Computed values

α-quartz SiO2 (0001), 9.7 F/nm², etch step (*O)SiF3 + F(g) → *O• + SiF4(g) (F• breaking the last Si-O back bond, from the Si side; once the site has reacted with 1 HF), 1.44 nm² cell / transition-state theory on HSE06-D3(BJ)//r2SCAN+rVV10 with a ωB97M-V cluster correction (remark: r2SCAN+rVV10 missed its lab check on barriers; semilocal DFT tends to lower or remove radicals' barriers) / base-10 logarithm of the forward rate per unoccupied site in s⁻¹, from the gas at 1 Torr, 25 °C: -4.4 / base-10 logarithm of the forward rate per unoccupied site in s⁻¹, from the gas at 1 Torr, 250 °C: -0.8 / base-10 logarithm of the forward rate per unoccupied site in s⁻¹, from the gas at 1 Torr, 600 °C: 1.2
dimerized Ge(100)-(2×1) with one OH at the same end of every dimer in the row and one H at the opposite end, etch step (*Ge)2(*GeH)Ge(OH) + HBr(g) → (*Ge)2GeBr(OH) + *GeH2 (HBr breaking the Ge-Ge dimer bond), at the Ge that starts bonded to O at 1.80, Ge at 2.44, Ge at 2.45 and Ge at 2.51 Å, whose 2.51 Å bond breaks, 1.28 nm² cell / transition-state theory on rev-vdW-DF2//r2SCAN+rVV10 (remark: r2SCAN+rVV10 missed its lab check on barriers; a higher saddle may lie on the way) / log10 of the forward rate per vacant site (s⁻¹) from the gas at a reactant partial pressure of 1 Torr and 250 °C: -2.5 / log10 of the forward rate per vacant site (s⁻¹) from the gas at a reactant partial pressure of 1 Torr and 600 °C: -0.4
H-covered Si(110) with one adatom bound to each topmost Si, etch step (*Si)(*SiH)2SiI + HI(g) → (*SiH)2SiI2 + *SiH (HI breaking the Si-Si back bond), 1.25 nm² cell / transition-state theory on r2SCAN+rVV10 (remark: this method missed its lab check on barriers) / log10 of the forward rate per vacant site (s⁻¹) from the gas at a reactant partial pressure of 1 Torr and 25 °C: -35.7 / log10 of the forward rate per vacant site (s⁻¹) from the gas at a reactant partial pressure of 1 Torr and 250 °C: -19.0 / log10 of the forward rate per vacant site (s⁻¹) from the gas at a reactant partial pressure of 1 Torr and 600 °C: -10.0 / log10 of the elementary-step rate constant in s⁻¹ from the adsorbed state at T = 25 °C: -29.0 / log10 of the elementary-step rate constant in s⁻¹ from the adsorbed state at T = 250 °C: -11.2